Computed values

With vdW-DF-cx, we obtain for a substitutional P impurity at the Se site (site 1 of 2) in Mg₃Se₂Te (Cc) (sublattice concentration 1/16) a total spin moment per cell of 1 μB and a maximum spin magnetic moment on a single atom of 0.253 μB.
With r2SCAN+D3(BJ)-ATM, we obtain for a neutral native F interstitial in CsHgAlF₆ (cesium mercury aluminum fluoride) (P312) (27-site supercell) a total spin moment per cell of 1 μB and a maximum spin magnetic moment on a single atom of 0.382 μB.
With DFT-PBEsol, we obtain for a substitutional Sb impurity at the P site (site 2 of 2) in BaCoP₂O₇ (P1̄) (sublattice concentration 1/8) a total spin moment per cell of 12 μB and a maximum spin magnetic moment on a single atom of 2.503 μB.
With DFT (r2SCAN), we obtain for Sb substituting for Zr in AgFeZr2F11 (C2/m) (1 in 4) a total spin moment per cell of 9 μB and a maximum spin magnetic moment on a single atom of 3.927 μB.
Calculations on a substitutional Ca impurity at the Mg site (site 1 of 2) in Mg₃VO₄ (magnesium vanadium oxide) (Cmmm) (sublattice concentration 1/12) with DFT-PBEsol yield a total spin moment per cell of 0.000 μB and a maximum spin magnetic moment on a single atom of 2.151 μB.
With DFT (r2SCAN), we obtain for a neutral native Mn interstitial in Ba₂PoMnO₆ (Fm3̄m) (40-site supercell) (remark: not the ground state; doubtful: the moment doesn't fit the electron count, so bands are partly filled on this k-mesh) a total spin moment per cell of 18.33 μB and a maximum spin magnetic moment on a single atom of 3.492 μB.
Calculations on a neutral Ca vacancy (site 2 of 2) in Ca2MnSnSe4 (P2/m) (32-atom cell) with DFT-PBEsol (remark: doubtful) yield a total spin moment per cell of 18 μB.
Calculations on the neutral Cd vacancy (site 3 of 5) in MgCd₅S₆ (magnesium cadmium sulfide) (P3m1) (48-site supercell) with PBEsol+SOC (remark: doubtful: the moment doesn't fit the electron count, so bands are partly filled on this k-mesh) yield a total spin moment per cell of 1.544 μB, a maximum spin magnetic moment on a single atom of 0.231 μB and a magnitude of the largest atomic orbital magnetic moment of 0.002 μB.
With DFT (r2SCAN), we obtain for a substitutional N impurity at the O site in ordered Cd₀.₂₅Zn₀.₇₅O (P4̄3m) (sublattice concentration 1/16) a total spin moment per cell of 1 μB and a maximum spin magnetic moment on a single atom of 0.471 μB.
Calculations on a substitutional Co impurity at the Li site in lithium niobite (LiNbO₂) (sublattice concentration 1/8) with LDA+U yield a total spin moment per cell of 2 μB and a maximum spin magnetic moment on a single atom of 1.926 μB.
With DFT (r2SCAN), we obtain for a substitutional Tl impurity at the In site in In₂MnTeO₈ (Cmmm) (with 12.5% thallium) a total spin moment per cell of 12 μB and a maximum spin magnetic moment on a single atom of 2.654 μB.
With WC, we obtain for a substitutional Sc impurity at the Ca site in CaCuF₅ (calcium copper fluoride) (C2/c) (sublattice concentration 1/4) (remark: not the ground state; doubtful: the moment doesn't fit the electron count, so bands are partly filled on this k-mesh) a total spin moment per cell of 5.998 μB and a maximum spin magnetic moment on a single atom of 0.924 μB.
With DFT (LDA), we obtain for a neutral Mg vacancy (site 6 of 6) in Mg14Ge5O24 (Pbam) (86-atom cell) a total spin moment per cell of 2 μB and a maximum spin magnetic moment on a single atom of 0.361 μB.
Calculations on the neutral Cu interstitial in rhabdophane-type LaPO₄ (36-site supercell) with DFT-PBEsol yield a total spin moment per cell of 1 μB and a maximum spin magnetic moment on a single atom of 0.142 μB.
With r2SCAN+D3(BJ), we obtain for a substitutional As impurity at the Se site (site 2 of 5) in ordered SnS₀.₇₅Se₁.₂₅ (P3m1) (sublattice concentration 1/15) (remark: doubtful: the moment doesn't fit the electron count, so bands are partly filled on this k-mesh) a total spin moment per cell of 0.750 μB and a maximum spin magnetic moment on a single atom of 0.142 μB.
Calculations on a substitutional Au impurity at the Ag site in AgCuFe₂O₄ (silver copper iron oxide) (P6̄m2) (sublattice concentration 1/4) with DFT (r2SCAN) yield a total spin moment per cell of 40 μB and a maximum spin magnetic moment on a single atom of 4.052 μB.
With DFT-PBEsol, we obtain for a substitutional O impurity at the P site (site 3 of 4) in In₅Ga₂P₄As₃ (Cm) (sublattice concentration 1/12) (remark: doubtful: the moment doesn't fit the electron count, so bands are partly filled on this k-mesh) a total spin moment per cell of 0.750 μB and a maximum spin magnetic moment on a single atom of 0.041 μB.
Calculations on a substitutional In impurity at the Gd site in GdCuO₂ (gadolinium copper oxide) (P6₃/mmc) (sublattice concentration 1/8) with DFT-PBEsol yield a total spin moment per cell of 49 μB and a maximum spin magnetic moment on a single atom of 6.840 μB.
With DFT-PBEsol, we obtain for a substitutional Cd impurity at the Tl site in CsTlCl₂ (cesium thallium chloride) (R3m) (with 25% cadmium) a total spin moment per cell of 1 μB and a maximum spin magnetic moment on a single atom of 0.324 μB.
With DFT (r2SCAN), we obtain for the neutral S vacancy (site 2 of 10) in V₃S₅ (vanadium sulfide) (P1) (32-site supercell) (remark: doubtful) a total spin moment per cell of 8.003 μB and a maximum spin magnetic moment on a single atom of 2.114 μB.
With MS-PBEl, we obtain for a substitutional As impurity at the Ge site in Mg₂Co₂Ge (magnesium cobalt germanide) (C2/m) (sublattice concentration 1/6) (remark: doubtful) a total spin moment per cell of 5.616 μB and a maximum spin magnetic moment on a single atom of 0.596 μB.
With N12, we obtain for a substitutional P impurity at the O site in B8 BaO (sublattice concentration 1/24) a total spin moment per cell of 1 μB and a maximum spin magnetic moment on a single atom of 0.286 μB.
With r2SCAN+D3(BJ)-ATM, we obtain for the neutral B vacancy in KB₂TaO₆ (Pmn2₁) (40-site supercell) a total spin moment per cell of 1 μB and a maximum spin magnetic moment on a single atom of 0.420 μB.
With r2SCAN+rVV10, we obtain for a neutral Ge antisite on the Ni site in NiIn₂GeO₆ (R3) (40-site supercell) a total spin moment per cell of 6 μB and a maximum spin magnetic moment on a single atom of 1.676 μB.
With rSCAN, we obtain for a substitutional Nb impurity at the In site in delafossite CuInO₂ (sublattice concentration 1/7) (remark: doubtful: the moment doesn't fit the electron count, so bands are partly filled on this k-mesh) a total spin moment per cell of 0.894 μB and a maximum spin magnetic moment on a single atom of 0.736 μB.
With DFT-PBEsol, we obtain for a neutral F vacancy (5-fold site) in Rb2GeF6 (P63mc) (36-atom cell) a total spin moment per cell of 1 μB and a maximum spin magnetic moment on a single atom of 0.165 μB.
Calculations on Fe substituting for Pb in alpha-PbO2 (Pbcn) (1 in 8) with rVV10 (remark: doubtful: the moment doesn't fit the electron count, so bands are partly filled on this k-mesh) yield a total spin moment per cell of 2.468 μB and a maximum spin magnetic moment on a single atom of 1.870 μB.
Calculations on a substitutional Pb impurity at the In site in AgCd₂InS₄ (silver cadmium indium sulfide) (I4̄2m) (sublattice concentration 1/5) with DFT-PBEsol (remark: doubtful: the moment doesn't fit the electron count, so bands are partly filled on this k-mesh) yield a total spin moment per cell of 0.750 μB and a maximum spin magnetic moment on a single atom of 0.105 μB.
Calculations on a substitutional Cu impurity at the Co site in Mn-Co-Al compound Mn₂CoAl (F4̄3m) (with 12.5% copper) with BEEF-vdW (remark: doubtful: the moment doesn't fit the electron count, so bands are partly filled on this k-mesh) yield a total spin moment per cell of 14.17 μB and a maximum spin magnetic moment on a single atom of 2.745 μB.
With TASK, we obtain for the neutral Mn vacancy (next to 4 Br and 2 S) in MnBiS₂Br (C2/m) (30-site supercell) (remark: not the ground state) a total spin moment per cell of 23 μB and a maximum spin magnetic moment on a single atom of 4.503 μB.
With r2SCAN+D3(BJ)-ATM, we obtain for N substituting for O in Cu2CdO4 (I41/a) (1 in 16) a total spin moment per cell of 1 μB and a maximum spin magnetic moment on a single atom of 0.651 μB.
With r2SCAN+rVV10, we obtain for a substitutional Se impurity at the Cl site in BaVO₃Cl (Pnma) (sublattice concentration 1/8) a total spin moment per cell of 1 μB and a maximum spin magnetic moment on a single atom of 0.705 μB.